DFT results

compound	case	method	remark	bond length N-C [Å]	bond length N-Hf [Å]	height above the adsorbate-free surface's top heavy atom [Å]
α-cristobalite SiO2(101) with 4.9 single silanols per nm²	N atom (in C6H21HfN3O4Ta; bonded to 2 C and Hf; one of 3 alike) of the adsorbed product of the step Ta-O-H* + Hf(NMe2)4 → Ta-O-Hf(NMe2)3* + HNMe2 (earlier: TaCl5 binds at O-H and loses Cl as HCl, then H2O replaces the grafted group's Cl with OH, releasing HCl (four times)), coverage 0.61 per nm²	r2SCAN+rVV10	the product may have lower forms	1.45	2.01	2.7
bare monoclinic HfO2(-111)	N atom (in C6H18HfN3; bonded to 2 C and Hf) of the adsorbed product of the step Hf(NMe2)4 → Hf(NMe2)3* + NMe2*, coverage 0.76 per nm²	r2SCAN+rVV10	the product may have lower forms	1.45	2.03	2.8